- Fe2LiP2 [#139]: DFT-PBE density 4.70 g/cm3, formation energy ΔEcp relative to the most competing phases 30 meV/atom, E_coh per atom 4.30 eV per atom, D(EF) 0.77 per eV per atom